Computed values

According to r2SCAN+rVV10 shifted to the HSE06 gap, ZrNI in R-3m has a refractive index at 589 nm (across c) of 2.79 and a refractive index at 589 nm (along c) of 2.78.
According to r2SCAN+U shifted to the HSE06 gap, monoclinic Na2MnCr2O6 in C2/m has a refractive index at 589 nm (perpendicular to the ab plane) of 1.93, a refractive index at 589 nm (along a) of 2.24 and a refractive index at 589 nm (along b) of 2.25.
At the r2SCAN+rVV10 shifted to the HSE06 gap level, C12H16N4NiO4S in C2/c shows a refractive index at 589 nm (nearly perpendicular to the ab plane) of 1.62, a refractive index at 589 nm (along b) of 1.71 and a refractive index at 589 nm (at 9° from a) of 1.84.
According to r2SCAN+rVV10 shifted to the HSE06 gap, orthorhombic Sr2YInTe5 in Cmc2_1 has a refractive index at 589 nm (along a) of 3.19, a refractive index at 589 nm (along b) of 3.01 and a refractive index at 589 nm (along c) of 3.41.
According to r2SCAN+rVV10 shifted to the HSE06 gap, monoclinic In4Br7 in C2/c has a refractive index at 589 nm (at 4° from a) of 2.18, a refractive index at 589 nm (along b) of 2.21 and a refractive index at 589 nm (nearly perpendicular to the ab plane) of 2.28.
According to r2SCAN shifted to the HSE06 gap, tetragonal Cu2CdSiS4 in I-42m has a refractive index at 589 nm (across c) of 2.65 and a refractive index at 589 nm (along c) of 2.67.
According to r2SCAN+U+rVV10 shifted to the HSE06 gap, monoclinic MnAl2I2Cl6 in C2/m has a refractive index at 589 nm (along b) of 1.71, a refractive index at 589 nm (along a) of 1.77 and a refractive index at 589 nm (perpendicular to the ab plane) of 1.85.
At the r2SCAN+rVV10 shifted to the HSE06 gap level, monoclinic Tl2HoErSe4 in P2/m shows a refractive index at 589 nm (along b) of 2.92, a refractive index at 589 nm (along a) of 2.92 and a refractive index at 589 nm (perpendicular to the ab plane) of 3.06.
According to r2SCAN+rVV10 shifted to the HSE06 gap, Ruddlesden–Popper Cs2SnI2Cl2 has a refractive index at 589 nm (across c) of 2.60 and a refractive index at 589 nm (along c) of 2.22.
According to r2SCAN+rVV10 shifted to the HSE06 gap, monoclinic CsAgZnCl4 in P2_1/m has a refractive index at 589 nm (along b) of 1.77, a refractive index at 589 nm (at 42° from a) of 1.78 and a refractive index at 589 nm (at 21° from c) of 1.81.
According to r2SCAN+rVV10 shifted to the HSE06 gap, rhombohedral LaCuPI in R-3m has a refractive index at 589 nm (across c) of 3.96 and a refractive index at 589 nm (along c) of 3.76.
At the r2SCAN shifted to the HSE06 gap level, rhombohedral AgScS2 in R-3m shows a refractive index at 589 nm (across c) of 2.93 and a refractive index at 589 nm (along c) of 2.81.